First-principles data

We ran TM on ScMnPt2 [P4/mmm] (remark: doubtful: it includes the strain energy of another functional's geometry) and found that its formation energy is -0.81 eV per atom.

We ran HSE06+D3(BJ) on C₂₂H₁₂O₄ [P1̄] and found that its calculated smallest direct gap is 2.862 eV.

We ran r²SCAN on KNiO₆I [P312] (uniaxial [0001] strain of -1.2%) (remark: doubtful) and found that its electron effective mass is 3.65 electron masses.

When MgCd2Zn4Te7 [R3m] (+0.75% biaxial strain in the (0001) plane) is calculated with PBEsol, the volume is 30.7 Å³ per atom.

We ran PET-OMat-S (machine-learned potential) on PtCo₄Ni₃ [P3m1] and found that its formation energy is 0.04 eV per atom.

When Cs₂MnF₂Cl₄ [I4/mmm] is calculated with WC, the volume is 26.9 Å³ per atom.

When PtIr₂Si₂ [P3̄m1] is calculated with PBEsol, the formation energy is -0.60 eV per atom.

When FeSi-type chromium monogermanide (-2% isotropic strain within the (001) plane) is calculated with PBEsol, the density is 8.174 g/cm³, the mean distance to the nearest neighbour is 2.363 Å, the shortest distance from Ge to its first shell of neighbours is 2.363 Å, the longest distance from Ge to its first shell of neighbours is 2.936 Å and the strain normal to the (001) plane is 1.534 %.

We ran PBEsol on Ti3MoIr2 [P-3m1] and found that its formation energy is -0.76 eV per atom.

When Pd₃RuTe₆ [Cm] is calculated with MACE-MPA-0 (machine-learned potential), the volume is 24.9 Å³ per atom.

We ran r²SCAN+rVV10 on PbSnSe₂ [Amm2] and found that its calculated band gap is 0.60 eV.

When YbCo₂Ga₂ [I4/mmm] (-3% isotropic strain within the (001) plane) is calculated with r²SCAN, the volume is 15.5 Å³ per atom.

When YScIn₂N₄ [R3m] (+2% isotropic strain within the (0001) plane) is calculated with r²SCAN, the strain normal to the (0001) plane is -1.038 %.

We ran r²SCAN+D3(BJ) on Al₂GaSe₃ [C2/m] (remark: doubtful) and found that its electron effective mass is 0.33 electron masses.

We ran rev-vdW-DF2 on BiSF [P63mc] and found that its formation energy is -1.35 eV per atom.

We ran BEEF-vdW on GaBPAs [R3m] ((0001) in-plane biaxial strain of +2.4%, no out-of-plane cell relaxation) and found that its lowest optical phonon at the zone centre (negative if imaginary) is 100.3 cm⁻¹.

We ran EAM (force field) on AuAg [Pm3̄m] and found that its volume is 17.2 Å³ per atom.

We ran HSE06+D3 on Cd₂Al₂Se₃Te₂ [P3̄m1] (-3% isotropic strain within the (0001) plane) and found that its calculated band gap is 1.62 eV.

When Ba₂BiPO₆ [Fm3̄m] is calculated with r²SCAN, the shear modulus (Hill average) is 75.61 GPa, the Young's modulus (Hill average) is 194.7 GPa, the Poisson's ratio (Hill average) is 0.287, the longitudinal speed of sound in a polycrystal is 5.820 km/s and the transverse speed of sound in a polycrystal is 3.180 km/s.

When MnAu₄Cd₃ [I4/mmm] is calculated with r²SCAN, the magnetic moment is 0.53 μB per atom.

When URhSb [F-43m] is calculated with HSE06, the volume is 23.3 Å³ per atom.

When Ru₂Si [P6₃/mmc] is calculated with r²SCAN, the density of states within about 0.2 eV of the Fermi level is 1.268 states/eV per atom.

We ran r²SCAN on Ru7Al [Fm-3m] (+6.75% shear strain between [110] and [001]) (remark: doubtful) and found that its density of states within about 0.2 eV of the Fermi level is 1.093 states/eV per atom and its energy relative to the unstrained cell is 35.23 meV/atom.

We ran r²SCAN on HfTiMoPd [P4mm] and found that its volume is 16.9 Å³ per atom.

We ran MACE-MPA-0+D3(BJ) (machine-learned potential) on Na₂MnF₄ [Fmmm] and found that its highest zone-centre vibration of the computed cell is 518.1 cm⁻¹.

We ran HSE06 on Sn₃Zn₃Se₅Te [P4mm] (remark: doubtful: it includes the strain energy of another functional's geometry) and found that its formation energy is -0.39 eV per atom.

When ZrMnPd₆ [P4/mmm] (same cell size and shape as TaMnPd₆) is calculated with PBEsol, the elastic constant C13 is 181.8 GPa, the elastic constant C33 is 272.1 GPa, the elastic constant C44 is 119.8 GPa, the largest spin moment on one atom is 3.904 μB, the Poisson's ratio (Hill average) is 0.333 and the longitudinal speed of sound in a polycrystal is 5.325 km/s.

We ran TPSS on Ta5Mn4Fe [P4/mmm] (at 16 GPa) and found that its magnetic moment is 0.06 μB per atom.

When BeHgGe₂As₄ [Fmm2] is calculated with SOGGA11, the density of states within about 0.4 eV of the Fermi level is 0.113 states/eV per atom.

When Hf₃TaSiGe [Aem2] is calculated with PBEsol, the density of states within about 0.4 eV of the Fermi level is 0.410 states/eV per atom and the energy relative to the C2 order is -2.305 meV/atom.

When CaLaFe4Si4 [P4/mmm] is calculated with HSE06, the density of states within about 0.2 eV of the Fermi level is 0.301 states/eV per atom.

When ordered HgSe₀.₂₅S₀.₂₅Te₀.₅ [I4̄] (same cell size and shape as Cd₄SeSTe₂) is calculated with r²SCAN, the mean distance to the nearest neighbour is 2.652 Å and the mean distance from the Hg site to its 4 nearest neighbours is 2.724 Å.